With DFT (LDA), we obtain for Cu2LaMg (Fm-3m, no. 225) (+1.2% (111) biaxial strain) (remark: doubtful) an energy relative to the unstrained cell of -0.210 meV/atom.

With PET-OMat-S (machine-learned potential), we obtain for LaGe5 (Immm, no. 71) (+0.75% (100) biaxial strain) an energy relative to the unstrained cell of 0.783 meV/atom and a mean in-plane stress, positive in tension of 0.799 GPa.

With B1WC, we obtain for Si-III (-0.8% (001) biaxial strain) an energy relative to the unstrained cell of 1.714 meV/atom and a mean in-plane stress, positive in tension of -1.812 GPa.

Calculations on Zn3Mg2S4Te (R3m, no. 160) (+1.5% (0001) biaxial strain) with SevenNet-0 (machine-learned potential) yield an energy relative to the unstrained cell of 3.282 meV/atom and a mean in-plane stress, positive in tension of 1.475 GPa.

Calculations on β-HgS (F-43m, no. 216) (+0.5% axial strain in the [001] direction) with optPBE-vdW yield an energy relative to the unstrained cell of 0.037 meV/atom and a uniaxial stress, positive in tension of 0.086 GPa.

Calculations on RbKSb2S4 (C2) (+0.8% biaxial strain in the (001) plane) with PET-OMat-S+D3(BJ) (machine-learned potential) yield an energy relative to the unstrained cell of 0.436 meV/atom and a mean in-plane stress, positive in tension of 0.287 GPa.

Calculations on HgCuAgGeSe4 (I-4, no. 82) (-0.5% (100) biaxial strain) with N12 yield an energy relative to the unstrained cell of 0.254 meV/atom and a mean in-plane stress, positive in tension of -0.269 GPa.

With DFT-r2SCAN, we obtain for Al5N2P2Sb (R3m) (+2.25% uniaxial strain along [11-20], other dimensions held) an energy relative to the unstrained cell of 2.586 meV/atom and a uniaxial stress, positive in tension of 2.382 GPa.

With DFT-PBEsol, we obtain for Mg2C (Fm-3m, no. 225) (+0.75% (110) biaxial strain) an energy relative to the unstrained cell of 1.009 meV/atom and a mean in-plane stress, positive in tension of 1.632 GPa.

Calculations on CaWO4 (I41/a) (+1.5% uniaxial strain along [001]) with DFT-PBEsol yield an energy relative to the unstrained cell of 0.939 meV/atom and a uniaxial stress, positive in tension of 1.558 GPa.

Calculations on β-Mo2HfO8 (-1% (001) biaxial strain) with DFT-PBEsol yield an energy relative to the unstrained cell of 1.658 meV/atom and a mean in-plane stress, positive in tension of -2.116 GPa.

Calculations on Pt2ZrS2Se4 (P3m1, no. 156) ([11-20], [1-100] shear strain component = +3%) with vdW-DF2 yield an energy relative to the unstrained cell of 3.027 meV/atom and a shear stress of 1.296 GPa.